DFT results

| formula | space group | system | method | strain along the (0001) plane normal [%] |
|---|---|---|---|---|
| Mo₃AlC₂ MAX phase | - | (0001) biaxial strain, ε = +1.2% | r2SCAN | -0.986 |
| hexagonal PrRu₃B₂ | P6/mmm | (0001) biaxial strain, ε = -3% | PBEsol | 2.563 |
| rhombohedral LiSr₃IrO₆ | R3̄c | (0001) biaxial strain, ε = -0.5% | PBEsol | 0.332 |
| trigonal TiSnS₄ | P3m1 | (0001) biaxial strain, ε = +2% | PBE+D3(BJ) | -1.235 |
| rhombohedral In₄P₂NSb | R3m | (0001) biaxial strain, ε = +0.5% | r2SCAN | -0.317 |
| hexagonal CrVSe₂Te₂ | P6̄m2 | (0001) biaxial strain, ε = +1.5% | rev-vdW-DF2 | -1.303 |
| trigonal In₂SeS | P3̄m1 | (0001) biaxial strain, ε = -1.5% | PBE+D3(BJ) | 1.003 |
| hexagonal Ta₂NbN₃ | P6̄2m | (0001) biaxial strain, ε = -1.5% | PBE | 0.547 |
| rhombohedral La₂ScAlO₆ | R3̄ | (0001) biaxial strain, ε = -0.8% | PBE | 0.543 |
| Janus PtSSe | P3m1 | +1.6% biaxial strain in the (0001) plane | PBE+D3(BJ) | -2.157 |
| ScGaO3 | R32 | -2.4% biaxial strain in the (0001) plane | PBE | 2.083 |
| trigonal HfZr₂TaN₄ | P3m1 | (0001) biaxial strain, ε = -1.5% | PBE | 0.853 |
| delta-MoN | P6₃mc | (0001) biaxial strain, ε = -0.5% | PBE | 0.286 |
| rhombohedral LiBiTi₂O₆ | R3 | (0001) biaxial strain, ε = +3% | PBEsol | -1.460 |
| Mo2SSe3 | P3m1 | +2% biaxial strain in the (0001) plane | r²SCAN+D3(BJ) | -0.808 |
| CuGaS2 | P3m1 | -3% biaxial strain in the (0001) plane | PBE | 1.804 |